Q: What does r²SCAN with HSE06 band edges give for S at the O position (S_O) in sinoite (Si2ON2)?
A: The q_max (stable charge states) is 1 e and the lowest thermodynamically stable charge state is -2 e.

Q: What does r²SCAN with HSE06 band edges give for Ga at the Sc position (Ga_Sc) in cubic Sc2O3 (space group Ia-3, #206) (on the 8a site with 6 O neighbours at a mean 2.12 Å) (remark: a lower state may be missing)?
A: The q_max (stable charge states) is 0.00 e and the lowest thermodynamically stable charge state is -2 e.

Q: What does DD-RSH-CAM give for Er at the Hf position (Er_Hf) in monoclinic HfO2 (space group P2_1/c, #14) (remark: this method missed its lab check)?
A: The q_max (stable charge states) is 1 e and the lowest thermodynamically stable charge state is -1 e.

Task: estimate the r²SCAN with HSE06 band edges result for Ir on Zn's site in wurtzite ZnO (space group P63mc) (remark: a further charge may be stable).
Answer: q_max (stable charge states) 3 e and lowest thermodynamically stable charge state 0.00 e

Task: estimate the r²SCAN+rVV10 with HSE06 band edges result for interstitial Si in zinc-blende InAs (space group F-43m) (remark: a lower state may be missing; this method missed its lab check).
Answer: q_max (stable charge states) 2 e and lowest thermodynamically stable charge state 0.00 e

Q: What does r²SCAN with HSE06 band edges give for Y at the Be position (Y_Be) in wurtzite BeO (remark: the carriers may be the host's own; this method missed its lab check)?
A: The q_max (stable charge states) is 1 e.

Task: estimate the r²SCAN with HSE06 band edges result for Nb at the C position (Nb_C) in 3C-SiC (space group F-43m, #216) (remark: a further charge may be stable).
Answer: q_max (stable charge states) 3 e and lowest thermodynamically stable charge state 0.00 e

Task: estimate the DD-RSH-CAM result for Bi at the Ta position (Bi_Ta) in B-Ta2O5 (remark: the carriers may be the host's own; a charge may not be stable).
Answer: q_max (stable charge states) 2 e